Q: What does PET-MAD-S 1.6 (machine-learned potential) give for TaNi2B4 (#71) (4.5 GPa)?
A: The volume per atom is 8.4 Å3/atom.

Q: What does rSCAN give for KAgCl3 (#167) (initial symmetry R3c)?
A: The computed band gap is 0.00 eV.

Q: What does r2SCAN give for RuCo3NiAg3 (#1) (P1-type order, 43% pairs of dissimilar atoms) (remark: doubtful: it relaxed to a cell whose proportions differ from the given one's by over 8%)?
A: The net magnetization is 1.04 μ_B/atom.

Q: What does GAM give for SrTe3 (P-421m)?
A: The volume per atom is 37.2 Å3/atom.

Task: estimate the WC result for MgScTi4Ni6 (#139).
Answer: average DOS within approximately ±0.4 eV of the Fermi level 1.028 states/eV per atom

Q: What does SCAN+rVV10 give for Pd2Au2Al (#139)?
A: The average DOS within approximately ±0.2 eV of the Fermi level is 0.275 states/eV per atom.

Q: What does r2SCAN give for RePd2Co (#139)?
A: The c13 is 205.1 GPa, the c33 is 398.9 GPa, the c44 is 159.8 GPa, the isotropic Poisson ratio (VRH) is 0.316, the isotropic aggregate V_P is 5.479 km s⁻¹ and the polycrystalline transverse sound velocity is 2.840 km s⁻¹.

Task: estimate the r2SCAN result for RuB2 (Pmmn).
Answer: average DOS within approximately ±0.2 eV of the Fermi level 0.195 states/eV per atom

Q: What does HSE06 give for ScGe2 (#63) (-0.8% biaxial strain parallel to (001))?
A: The volume per atom is 18.0 Å3/atom.

Task: estimate the HSE06 result for La4RhCu3 (#25).
Answer: θ_D from the mean sound velocity 162.1 K

Q: What does SOGGA11-X give for Hg4STe3 (P-43m)?
A: The computed band gap is 1.32 eV.

Q: What does PBEsol give for HfNbO4 (C2/m) (on the lattice of HfVO4)?
A: The average DOS within approximately ±0.4 eV of the Fermi level is 0.442 states/eV per atom.

Task: estimate the r2SCAN result for Li6PO5I (#216) (+2% biaxial strain parallel to (001)).
Answer: volume per atom 11.7 Å3/atom

Task: estimate the rev-vdW-DF2 result for TiTaS2Te2 (#156).
Answer: E_form -0.91 eV per atom

Q: What does B1WC give for Ba3Mg2Cu2Bi4 (#164)?
A: The computed band gap is 0.63 eV.

Task: estimate the SevenNet-l3i5 (machine-learned potential) result for Ni4Sn3Sb (C2/c).
Answer: G_H 33.62 GPa, E_VRH 91.87 GPa, highest Γ-point phonon frequency of the simulation cell 255.8 cm⁻¹, energy relative to the ordered Pmm2 structure -4.466 meV atom⁻¹, isotropic Poisson ratio (VRH) 0.366 and isotropic aggregate V_P 4.331 km s⁻¹

Task: estimate the WC result for Y2PtZn (#123) (keeping the Y2NiZn lattice).
Answer: average DOS within approximately ±0.2 eV of the Fermi level 0.617 states/eV per atom and avg. Fermi velocity v_F 4.231 10⁵ m/s

Q: What does LDA give for LaLuO3 (#156) (remark: doubtful: it includes the strain energy of another functional's geometry)?
A: The E_form is -3.72 eV per atom.

Q: What does LDA give for RhSn2 (#64) (ε = +2% along [100], all other strain components zero) (remark: doubtful: the average over energy may be far from the value at the Fermi level itself, and can even change the other way)?
A: The average DOS within approximately ±0.4 eV of the Fermi level is 0.390 states/eV per atom.

Task: estimate the PBEsol result for Nb3Ta2W3 (Immm).
Answer: incompressibility 234 GPa

Task: estimate the HSE06 result for K2AlGaS4 (#5).
Answer: computed band gap 4.25 eV

Q: What does HSEsol give for Au4Ag3CdIn (#2) (P-1-type order, 67% pairs of dissimilar atoms) (remark: doubtful: it includes the strain energy of another functional's geometry)?
A: The energy relative to the ordered Cm structure is -0.777 meV atom⁻¹.

Task: estimate the PBEsol result for Ta2V3N5 (#187).
Answer: mass density 10.40 g/cm³, average nearest-neighbor distance 2.099 angstrom, lattice constant a 2.815 angstrom, c 13.61 angstrom and ⟨d_NN⟩ (Ta site, 6-fold coordination) 2.184 angstrom

Task: estimate the HSE06 result for InGaB2N4 (#156).
Answer: strong-absorption onset (α = 10 μm⁻¹) 4.173 eV, optical reflectance for 589 nm light 17.17 %, refractive index at a wavelength of 589 nm 2.405, imaginary part of the refractive index at 589 nm 0.140, refractive index at a wavelength of 193 nm 2.542 and imaginary part of the refractive index at 193 nm 0.520

Task: estimate the r2SCAN result for Ni2S3 (#148) (keeping the Ni2Se3 lattice).
Answer: average nearest-neighbor distance 2.334 angstrom and ⟨d_NN⟩ (S site, 4-fold coordination) 2.381 angstrom

Task: estimate the r2SCAN result for ZrNbV2Ge2 (P4mm).
Answer: computed band gap 0.00 eV

Task: estimate the rev-vdW-DF2 result for ZrPt4S7Se3 (P3m1).
Answer: E_form -0.66 eV per atom

Q: What does WC give for NbAl3 (#25)?
A: The volume per atom is 16.2 Å3/atom.

Q: What does TM give for La8Ga6AlTl (#42) (remark: doubtful: it includes the strain energy of another functional's geometry)?
A: The E_form is -0.56 eV per atom.

Q: What does PET-OMat-S (machine-learned potential) give for Co3AuNi4 (#8)?
A: The wavenumber of the lowest-lying optical phonon at the Brillouin zone centre (negative if imaginary) is 73.74 cm⁻¹.

Q: What does r2SCAN+D3(BJ) give for CaSbTe3 (#148)?
A: The mass density is 4.964 g/cm³, the average nearest-neighbor distance is 2.816 angstrom, the lattice constant a is 7.493 angstrom, the c is 22.48 angstrom and the Te-site bond distance averaged over the first neighbor shell is 2.719 angstrom.

Q: What does rMS-RPBEl give for Re3Co (#194) (keeping the Mn3Co lattice)?
A: The average DOS within approximately ±0.2 eV of the Fermi level is 0.655 states/eV per atom.